amorphous silicon oxycarbide with 9% C and no H (modelled as Si42C10O64), reaction Si-O + HCl → Si-Cl + H-O of one molecule with one Si-O bond, at one 1.67 Å bond picked as typical, with the attacked Si bonded to 3 O and 1 C, and the leaving O to 2 Si at an angle of 131° to the bond / r2SCAN on r2SCAN+rVV10 geometries (remark: not checked against measurements; the glass is a bond-switching model) / E(pre-reaction complex) − E(empty glass) − E(free molecule): -0.31 eV
borophosphosilicate glass with three B and two P to 14 Si (modelled as Si28B6P4O75), reaction B-O + H2 → B-H + H-O of one molecule with one B-O bond, at one 1.36 Å bond picked for a low product, with the attacked B bonded to 3 O, and the leaving O to 1 B and 1 Si at an angle of 149° to the bond / rev-vdW-DF2 on r2SCAN+rVV10 geometries (remark: not checked against measurements; the glass is a bond-switching model) / E(pre-reaction complex) − E(empty glass) − E(free molecule): -0.09 eV
glassy Si4O5N2, reaction Si-N + H2O → Si-OH + H-N of one molecule with one Si-N bond, one representative 1.73 Å bond, attacked Si coordinated by 2 O and 2 N, leaving N by 3 Si at 107° and 129° to that bond / r2SCAN+rVV10 (remark: not checked against measurements; a learned potential made the glass; other bonds change too) / E(pre-reaction complex) − E(empty glass) − E(free molecule): -0.63 eV
PSG with a 1:8 P:Si atomic ratio (modeled as Si32P4O74), reaction Si-O + HF → Si-F + H-O of one molecule with one Si-O bond, one site chosen for a low-lying TS, d(Si–O) = 1.63 Å, ∠Si–O–Si = 127°, 4 O on the attacked Si, 2 Si on the leaving O / PBE0-D3(BJ) on r2SCAN+rVV10 geometries (remark: not checked against measurements; the glass is a bond-switching model) / E(pre-reaction complex) − E(empty glass) − E(free molecule): -0.40 eV